Calculated properties

When sulfuryl fluoride (SO2F2) (space group P4_12_12) is calculated with r2SCAN+rVV10, the density is 2.42 g/cm³, the energy above competing phases is -77 meV/atom and the cohesive energy is 3.78 eV/atom.

When Mg5SeS4 (space group I4/mmm) is calculated with r2SCAN+rVV10, the density is 3.02 g/cm³, the energy above competing phases is 11 meV/atom and the cohesive energy is 4.05 eV/atom.

We ran r2SCAN on Sc2NbN3 (space group I4/mmm) and found that its density is 5.65 g/cm³, its energy above competing phases is 102 meV/atom, its cohesive energy is 6.68 eV/atom and its states at Fermi level is 0.27 per eV per atom.

Experiment gives Tm2(SO4)3 (phase not stated) a density of 3.906 g/cm³ (296 K, sample not very pure, pycnometry). When Tm2(SO4)3 (space group Pbcn) is calculated with HSE06, the density is 3.87 g/cm³ and the energy above competing phases is -285 meV/atom.